Calculated properties

bare Si(100), with buckled dimers (p(2×2)) versus amorphous Si3N4 with 4.3 NH2 and 4.3 NH per nm², initial uptake of Ge2H6 with no inhibitor, precursor partial pressure 10 Pa by transition-state theory on rev-vdW-DF2//r2SCAN+rVV10 (no better than guessing on published processes) (remark: this method missed its lab check on sticking probabilities; first steps on ideal surfaces, not a film's selectivity; one patch of a glass that a learned potential made; the limits are for a further step that takes 1 s or no time; the slab has a lower form; this approach missed its lab check on selectivity) → lower bound on log10 of the ratio of the uptake rate on bare Si to that on Si3N4 at 400 °C 5.5, lower bound on log10 of the ratio of the uptake rate on bare Si to that on Si3N4 at 500 °C 4.1, lower bound on log10 of the ratio of the uptake rate on bare Si to that on Si3N4 at 600 °C 2.3, upper-bound log10 relative uptake rate on clean, unpassivated Si with respect to Si3N4 at 400 °C 11.2, upper-bound log10 relative uptake rate on clean, unpassivated Si with respect to Si3N4 at 500 °C 9.2, upper-bound log10 relative uptake rate on clean, unpassivated Si with respect to Si3N4 at 600 °C 9.2